First-principles data

Compound  Symmetry  System  Functional  Remark  Result
CaCN2  R-3m, rhombohedral  neutral C vacancy defect (VC), 52-atom cell  LDA  -  net spin moment of the cell 2 μB; largest spin moment on one atom 0.316 μB
In  I4/mmm  (100) surface, 11.5 Å film  r2SCAN  -  mean distance to the nearest neighbour 3.236 Å; distance between the film's outermost nuclei 9.500 Å; shortest distance between two atoms 3.220 Å
ScIn3Al2N6  P3m1, trigonal  neutral N vacancy defect (VN) (site 2 of 6), 36-atom cell  r2SCAN  -  calculated widest gap near the Fermi level 1.152 eV; calculated gap between filled and empty levels 0.000 eV
Nb2WMoS8  P-6m2, hexagonal  Br-for-S substitution (BrS) (site 1 of 4), 1 in 24  r2SCAN  doubtful  density of states within about 0.4 eV of the Fermi level 0.318 states/eV per atom
defect chalcopyrite CdGa2Se4  -  -  r2SCAN  doubtful: it includes the strain energy of another functional's geometry  formation energy -0.74 eV/atom
marcasite-type RuSb2  Pnnm  Fe substituting for Ru, under -2.4% of biaxial strain in the (001) plane, 12.5% Fe  PW91  doubtful: the moment doesn't fit the electron count, so bands are partly filled on this k-mesh  calculated gap between filled and empty levels 0.000 eV
InAlPAs  Pm  (010) surface, 18.4 Å film  PBE  doubtful: it includes the strain energy of another functional's geometry  surface energy 0.62 J/m2
MgBe3O4  Cm, monoclinic  -  PBE  -  transverse speed of sound in a polycrystal 5.374 km/s; elastic Debye temperature 882.3 K